First-principles data

- Ba4AgZr3O12 in Im-3m: r²SCAN plasma frequency 2.43 eV, rms Fermi velocity 4.35 ×10⁵ m/s, resistivity times mean free path 38.9 ×10⁻¹⁶ Ω m²
- Ag4F10Pa in I4/m: r²SCAN plasma frequency 0.38 eV, rms Fermi velocity 0.27 ×10⁵ m/s, resistivity times mean free path 102 ×10⁻¹⁶ Ω m², lowest plasma frequency 0.35 eV, highest plasma frequency 0.42 eV, resistivity times mean free path along best axis 82.1 ×10⁻¹⁶ Ω m²
- Au2Zn7Zr3 in R-3m: r²SCAN plasma frequency 3.76 eV, rms Fermi velocity 4.21 ×10⁵ m/s, resistivity times mean free path 15.6 ×10⁻¹⁶ Ω m², lowest plasma frequency 3.63 eV, highest plasma frequency 4.01 eV, resistivity times mean free path along best axis 13.8 ×10⁻¹⁶ Ω m²
- Mg6Rh2Ir in P-3m1: r²SCAN plasma frequency 4.85 eV, rms Fermi velocity 6.82 ×10⁵ m/s, resistivity times mean free path 15.1 ×10⁻¹⁶ Ω m², lowest plasma frequency 3.98 eV, highest plasma frequency 5.23 eV, resistivity times mean free path along best axis 13.4 ×10⁻¹⁶ Ω m²
- Au3Ba8Ni in C222: r²SCAN plasma frequency 2.03 eV, rms Fermi velocity 3.24 ×10⁵ m/s, resistivity times mean free path 40.6 ×10⁻¹⁶ Ω m², lowest plasma frequency 1.97 eV, highest plasma frequency 2.11 eV, resistivity times mean free path along best axis 39.8 ×10⁻¹⁶ Ω m²
- Y2Sc3S6 in C2/m: r²SCAN plasma frequency 4.17 eV, rms Fermi velocity 5.68 ×10⁵ m/s, resistivity times mean free path 16.7 ×10⁻¹⁶ Ω m², lowest plasma frequency 3.80 eV, highest plasma frequency 4.52 eV, resistivity times mean free path along best axis 14.3 ×10⁻¹⁶ Ω m²
- Mn3FeTe6 in R3: r²SCAN plasma frequency 2.26 eV, rms Fermi velocity 3.67 ×10⁵ m/s, resistivity times mean free path 38.6 ×10⁻¹⁶ Ω m², lowest plasma frequency 1.93 eV, highest plasma frequency 2.81 eV, resistivity times mean free path along best axis 26.8 ×10⁻¹⁶ Ω m²
- InLa2Mg3Ni2 in Cm: r²SCAN plasma frequency 2.58 eV, rms Fermi velocity 3.65 ×10⁵ m/s, resistivity times mean free path 28.4 ×10⁻¹⁶ Ω m², lowest plasma frequency 1.79 eV, highest plasma frequency 3.31 eV, resistivity times mean free path along best axis 18.3 ×10⁻¹⁶ Ω m²